Simulation summary

auricupride (AuCu$_3$), (111) surface plane, 12.9 Å slab by GGA-PBEsol => mean density of states in a window of roughly ±0.2 eV centred on E$_F$ 0.275 states/eV per atom
PtNiSi2 (space group P4mm), (110) surface, 4.6 Å film by GGA-PBEsol => mean density of states in a window of roughly ±0.2 eV centred on E$_F$ 0.242 states/eV per atom
TaWSi$_4$(100) (space group C2/m, monoclinic), 8.0 Å slab by GGA-PBE => mean density of states in a window of roughly ±0.2 eV centred on E$_F$ 0.596 states/eV per atom
Mn(001) (space group Fm$\bar{3}$m, cubic), 10.5 Å slab by DFT-LDA (remark: doubtful) => mean density of states in a window of roughly ±0.2 eV centred on E$_F$ 1.830 states/eV per atom